DFT results

1. clean Cu(100), ordered monolayer of the phosphonic acid C18H39O3P (R-PO(OH)2 → RPO3H* + ½ H2, R = octadecyl), coverage 5.26 molecules nm⁻², 2 per surface cell: r2SCAN+rVV10 on rev-vdW-DF2 geometries (remark: this kind of calculation missed its lab check; such changes were mostly too negative; a proton has passed between the heads, so the equation gives their average form) overlayer-induced change in work function ΔW -0.89 eV
2. clean anatase TiO2(101) surface, ordered monolayer of the carboxylic acid C13H10O2 (R-COOH → RCOO* + H*, R = biphenyl-4-yl, H* on a surface anion), coverage 3.45 molecules nm⁻², 2 per surface cell: BEEF-vdW on rev-vdW-DF2 geometries (remark: this kind of calculation missed its lab check; such changes were mostly too negative; protons moved, so the layer isn't quite the equation's product) Φ_coated − Φ_uncoated (step in E_vac at zero band bending) -1.76 eV